With HSE06 hybrid DFT, we obtain for AgLiMgO2 in #12 a density of 5.152 g/cm³, a mean distance to the nearest neighbour of 2.057 Å, a lattice constant a of 11.20 Å, a lattice constant b of 3.403 Å, a lattice constant c of 8.026 Å and a β of the conventional cell of 133.8 °. Calculations on NbW4 in #87 with r2SCAN meta-GGA yield a density of 16.92 g/cm³, a mean distance to the nearest neighbour of 2.752 Å, a lattice constant a of 7.142 Å, a lattice constant c of 3.186 Å and a mean distance from the Nb site to its 8 nearest neighbours of 2.780 Å. Calculations on ZrW3Ge2 in #107 with r2SCAN meta-GGA yield a density of 12.63 g/cm³, a mean distance to the nearest neighbour of 2.684 Å, a lattice constant a of 3.938 Å, a lattice constant c of 13.36 Å and a mean distance from the W site to its first shell of neighbours of 2.743 Å. Calculations on Eu2FeH6 in #225 (-0.5% equibiaxial strain in (001)) with GGA-PBEsol yield a density of 6.773 g/cm³, a mean distance to the nearest neighbour of 1.814 Å, a shortest distance from Fe to its first shell of neighbours of 1.614 Å, a longest distance from Fe to its first shell of neighbours of 1.615 Å and a strain normal to the (001) plane of 0.300 %. With GGA-PBEsol, we obtain for Sc3Ru2Rh in #164 a density of 7.628 g/cm³, a mean distance to the nearest neighbour of 2.740 Å, a lattice constant a of 4.487 Å, a lattice constant c of 5.493 Å, a mean distance from Rh to its 8 nearest neighbours of 2.752 Å and a mean distance from Ru to its 8 nearest neighbours of 2.745 Å. Calculations on InSe in R-3m with HSE06+D3 yield a density of 5.328 g/cm³, a mean distance to the nearest neighbour of 2.641 Å, a lattice constant a of 4.034 Å, a lattice constant c of 25.72 Å and a mean distance from the In site to its first shell of neighbours of 2.641 Å. In experiments on InSe (rhombohedral, R3m), the density is 5.59 g/cm³. With GGA-PBEsol, we obtain for Ti3NbZn2 in #123 a density of 6.499 g/cm³, a mean distance to the nearest neighbour of 2.727 Å, a lattice constant a of 3.209 Å, a lattice constant c of 9.110 Å and a mean distance from the Zn site to its 14 nearest neighbours of 2.907 Å. With r2SCAN meta-GGA, we obtain for CaMgW2O8 in #82 a density of 6.478 g/cm³, a mean distance to the nearest neighbour of 1.885 Å, a lattice constant a of 5.115 Å, a lattice constant c of 10.97 Å, a mean distance from Ca to its 8 nearest neighbours of 2.398 Å and a mean distance from Mg to its 8 nearest neighbours of 2.321 Å. With r2SCAN meta-GGA, we obtain for Sn2Zn3O5 in #160 a density of 5.972 g/cm³, a mean distance to the nearest neighbour of 2.029 Å, a lattice constant a of 3.273 Å, a lattice constant c of 46.19 Å and a mean distance from the Sn site to its 4 nearest neighbours of 2.348 Å. With r2SCAN meta-GGA, we obtain for Au3Cu in Pmm2 a density of 16.71 g/cm³, a mean distance to the nearest neighbour of 2.782 Å, a lattice constant a of 2.930 Å, a lattice constant b of 4.632 Å, a lattice constant c of 4.793 Å and a mean distance from the Cu site to its 12 nearest neighbours of 2.840 Å. Calculations on MoSe3 in #14 with GGA-PBEsol yield a density of 6.303 g/cm³, a mean distance to the nearest neighbour of 2.445 Å, a lattice constant a of 8.623 Å, a lattice constant b of 8.937 Å, a lattice constant c of 12.46 Å and a β of the conventional cell of 133.1 °. With r2SCAN meta-GGA, we obtain for InGa5P6 in #156 a density of 4.251 g/cm³, a mean distance to the nearest neighbour of 2.378 Å, a lattice constant a of 3.893 Å, a lattice constant c of 19.32 Å and a mean distance from the P site to its 4 nearest neighbours of 2.396 Å. Calculations on LaAlPAs in #160 with r2SCAN meta-GGA yield a density of 3.885 g/cm³, a mean distance to the nearest neighbour of 2.573 Å, a lattice constant a of 4.249 Å, a lattice constant c of 44.57 Å and a mean distance from the La site to its 4 nearest neighbours of 2.823 Å. With r2SCAN meta-GGA, we obtain for Sc3GaO in #194 a density of 4.420 g/cm³, a mean distance to the nearest neighbour of 2.371 Å, a lattice constant a of 6.126 Å, a lattice constant c of 5.101 Å and a shortest distance from Ga to another atom of 3.063 Å. With r2SCAN meta-GGA, we obtain for MgGa2Se4 in #121 a density of 4.500 g/cm³, a mean distance to the nearest neighbour of 2.451 Å, a lattice constant a of 5.482 Å, a lattice constant c of 11.78 Å and a mean distance from the Ga site to its 4 nearest neighbours of 2.432 Å. With GGA-PBEsol, we obtain for LaSH in #194 a density of 5.495 g/cm³, a mean distance to the nearest neighbour of 2.535 Å, a lattice constant a of 4.010 Å, a lattice constant c of 7.463 Å and a mean distance from the La site to its 3 nearest neighbours of 2.315 Å.